Computed values

At the r2SCAN+rVV10 level, the Na (100) (Im3̄m)/WB (001) (I4₁/amd) interface shows a W_sep of 1.16 J/m2, a smallest cross-interface atomic separation of 2.53 angstrom and a contact potential difference (CPD) of -1.97 eV.
According to r2SCAN+rVV10, Im-3m Li(111) on Pmmn TaNi3(001) has a W_sep of 2.42 J/m2, a smallest cross-interface atomic separation of 2.31 angstrom and a contact potential difference (CPD) of -2.03 eV.
According to r2SCAN+rVV10, the Cu (100) (Fm3̄m)/CaBr₂ (100) (Pnnm) interface, fit 4 (remark: this method failed a lab check: work of separation) has a W_sep of 0.496 J/m2.
According to r2SCAN+rVV10, the KN₃ (101) (I4/mcm)/In₂Ge₂O₇ (110) (C2/m) interface has a W_sep of 0.660 J/m2, a smallest cross-interface atomic separation of 2.18 angstrom and an interface dipole of -0.818 eV.
At the r2SCAN+rVV10 level, the ScPt₃ (100) (Pm3̄m)/YPt₃ (100) (Pm3̄m) interface, fit 2 shows a W_sep of 5.24 J/m2, a smallest cross-interface atomic separation of 2.78 angstrom and a contact potential difference (CPD) of -0.887 eV.
According to r2SCAN+rVV10, the PdGa (100) (P2₁3)/AuSn₄ (001) (Ccce) interface has a W_sep of 1.43 J/m2, a smallest cross-interface atomic separation of 2.60 angstrom and a contact potential difference (CPD) of 0.0784 eV.
According to r2SCAN+rVV10, the Pt (100) (Fm3̄m)/Ni₂Si (101) (Pnma) interface, fit 4 has a W_sep of 4.52 J/m2, a smallest cross-interface atomic separation of 2.26 angstrom and a contact potential difference (CPD) of 0.796 eV.
At the r2SCAN+rVV10 level, Pnma SrGd2O4(001) on Pmc21 ScAlN2(010) [wurtzite (10-10)] shows a W_sep of 2.23 J/m2, a smallest cross-interface atomic separation of 2.07 angstrom and an interface dipole of -0.0664 eV.
According to r2SCAN+rVV10, the TiN (100) (Fm3̄m)/Cu₃Sn (001) (Pmmn) interface has a W_sep of 1.14 J/m2, a smallest cross-interface atomic separation of 2.14 angstrom and a contact potential difference (CPD) of -1.83 eV.
At the r2SCAN+rVV10 level, the NbAs (101) (I4₁md)/SrGa₂Te₄ (110) (Cccm) interface, fit 2 (remark: this method failed a lab check: work of separation) shows a W_sep of 1.59 J/m2.
According to r2SCAN+rVV10, the TmTl (110) (Pm3̄m)/Sr₂Si (100) (Pnma) interface (remark: this method failed a lab check: work of separation) has a W_sep of 0.935 J/m2.
At the r2SCAN+rVV10 level, Pnna SnWO4(010) on Fd-3m Si(110) shows a W_sep of 0.841 J/m2, a smallest cross-interface atomic separation of 2.66 angstrom and an interface dipole of -0.311 eV.